Task: estimate the DD-PBE0 on HSE06 geometries result for the (Mn(Ga) + S(N)) complex in hexagonal GaN (charge +1, spin 2, about Cs symmetry, nucleus: Mn with 3 N at 1.90 to 1.97 Å and 1 S at 2.34 Å, part of the defect and with the most spin) (remark: not checked against measurements).
Answer: ⁵⁵Mn NQCC (eQV_zz/h) -32.4 MHz